SrPd2As2 (Fmmm) was studied in WC, where its density of states within about 0.4 eV of the Fermi level equals 0.413 states/eV per atom.